r2SCAN+rVV10 gives VSb3S6 (space group P21/m, monoclinic) an average volume per atom of 24.1 A^3/atom. r2SCAN+rVV10 gives Fe2SBr2 (space group P-1) an average volume per atom of 22.3 A^3/atom. r2SCAN gives Pt4Au5P (space group P-3m1, trigonal) an average volume per atom of 16.3 A^3/atom. r2SCAN predicts that MgScN (space group P4/nmm, tetragonal) has an average volume per atom of 14.7 A^3/atom. r2SCAN predicts that Ca2Au2O3 (space group Cmme, orthorhombic) has an average volume per atom of 16.3 A^3/atom. r2SCAN predicts that NiGa2ZrN4 (space group R-3m, rhombohedral) has an average volume per atom of 11.4 A^3/atom. r2SCAN+rVV10 gives BiCrBPTe6 (space group P-1, triclinic) an average volume per atom of 29.2 A^3/atom. r2SCAN+U predicts that NiCr2GeO6 (space group R3, rhombohedral) has an average volume per atom of 9.6 A^3/atom. r2SCAN predicts that Sc8MnRh7 (space group Pm-3m, cubic) has an average volume per atom of 16.9 A^3/atom. r2SCAN+U predicts that ZnWO3 (space group C2/c, monoclinic) has an average volume per atom of 11.2 A^3/atom. r2SCAN+rVV10 gives CuInO(AsO4) (space group C2/c, monoclinic) an average volume per atom of 12.6 A^3/atom. r2SCAN+U predicts that BeMnFeO4 (space group Pnma, orthorhombic) has an average volume per atom of 9.5 A^3/atom. r2SCAN gives Cu2Zr2O5 (space group P21/c, monoclinic) an average volume per atom of 13.5 A^3/atom. r2SCAN+rVV10 predicts that RhTiS3 (space group P3) has an average volume per atom of 16.7 A^3/atom. r2SCAN+rVV10 predicts that FeRh11Bi36 (space group P-3, trigonal) has an average volume per atom of 28.1 A^3/atom. r2SCAN+rVV10 predicts that Ni2O(SO4)2·9H2O (space group P1, triclinic) has an average volume per atom of 8.4 A^3/atom.